crystal, space group, functional, remark, energy of mixing from ZrO2 and WO2 in the P21/c structure [meV/atom]
O4WZr, "Pc, #7", r²SCAN, doubtful: the cell and its end members may not have kept one structure, 70.11